| Formula | Symmetry | Theory | Result |
|---|---|---|---|
| CsNa₂CuCl₄ | #63 | r2SCAN+rVV10 shifted to the HSE06 gap | refractive index in the long-wavelength limit 1.67; high-frequency dielectric constant ε∞ 2.80; index of refraction at 589 nm 1.69; long-wavelength birefringence 0.021; birefringence value (Δn) at λ = 589 nm 0.026; Abbe value 43 |
| Co2Ni5Rh | Pbam | r²SCAN | formation energy 0.00 eV per atom |
| K₂HgCdF₆ | #14 | r²SCAN | dNN(Cd–F) 2.22 Å; dNN(Hg–F) 2.29 Å; dNN(K–F) 2.63 Å |
| Ca₅ScIn₆ | #71 | r²SCAN | 400–700 nm absorption cross section per volume of a sphere in water in the small-particle limit 19 μm²/μm³; 700–1350 nm absorption cross section per volume of a sphere in water in the small-particle limit 6.1 μm²/μm³ |
| Li₄Fe₂WTeO₁₂ | #1 | r2SCAN+U | absolute local spin moment on Fe including SOC 3.36 μ_B |
| Sc₄Ni₂C₅ | #25 | r²SCAN | density of electronic states at εF 0.21 per eV per atom |
| SrLa₂RhO₆ | #14 | r²SCAN | shear modulus of elasticity 45.5 GPa; E-modulus 123 GPa; Poisson's ratio ν 0.35; mass density 6.46 g/cc; bulk modulus B 136 GPa; universal elastic anisotropy index 1.1 |
| Ca₃Y₃MnS₈ | #166 | r²SCAN | normalized volume derivative of the magnetic moment, (V/M)(dM/dV) 0.03; bulk modulus B 68.1 GPa |
| BiCu₂RuO₆ | #15 | r2SCAN+U | average Bi Bader charge 1.86 e; average Cu Bader charge 1.19 e; average Ru Bader charge 2.16 e; average O Bader charge -1.07 e |
| K₃HgNi₂F₉ | #164 | r2SCAN+U | ΔE to next VB (same spin) 0.00 eV |
| SrCaFeNbO₆ | #216 | r²SCAN | AFM ordering temperature (TN) 70 K; magnetic transition temperature (MFA) 98 K; paramagnetic Curie temperature θp -174 K; magnon band width 14 meV; maximum spin-wave velocity 9.9 km s⁻¹; min. magnon speed 7.5 km s⁻¹ |
| MoPd₂Ag | #123 | r²SCAN | partial DOS of Mo 4d states at EF per eV and Mo atom 1.12; partial DOS of Pd 4d states at EF per eV and Pd atom 0.29; partial DOS of Ag 4d states at EF per eV and Ag atom 0.065 |